Task: estimate the SCAN+rVV10 result for HfTiSSe2Te in Pm, monoclinic (+6.75% shear strain between [001] and [010]) (remark: doubtful: the cells may differ in a second way, such as a distortion that only some of them made, so their differences needn't come from the stated change).
Answer: density of states N(E) averaged over approximately EF ± 0.2 eV 0.082 states/eV per atom

Task: estimate the GLLB-SC result for CaNaAuGeS4 in C2, monoclinic (-3% biaxial strain in the (010) plane).
Answer: effective mass of electrons 0.59 m0

Q: What does MACE-MPA-0 (machine-learned potential) give for AgCSe3 in R-3c (remark: doubtful: it relaxed to a cell whose proportions differ from the given one's by over 8%)?
A: The single-crystal elastic constant C11 is 40.07 GPa, the single-crystal elastic constant C12 is 35.67 GPa, the single-crystal elastic constant C13 is 24.66 GPa, the single-crystal elastic constant C33 is 32.84 GPa and the single-crystal elastic constant C44 is 3.22 GPa.

Q: What does DD-r2SCANH give for C6H2Cl2O4 in P21/c (-2% biaxial strain in the (001) plane)?
A: The calculated Eg is 3.30 eV.

Q: What does HLE16 give for HRhS2 in Pmn2_1, orthorhombic?
A: The harmonic mean of the directional hole effective masses is 1.162 m0.

Task: estimate the SCAN result for Mg2NiGaO6 in R3, rhombohedral.
Answer: magnetic moment 0.10 μB per atom

Q: What does r²SCAN give for Ti2V2C3 in R3m, rhombohedral (at 6 GPa) (remark: doubtful: the average over energy may be far from the value at the Fermi level itself, and can even change the other way)?
A: The density of states N(E) averaged over approximately EF ± 0.2 eV is 0.414 states/eV per atom.

Task: estimate the LDA result for FeCo3Pt2Ni2 in P-4m2 (at 4 GPa).
Answer: magnetic moment 1.21 μB per atom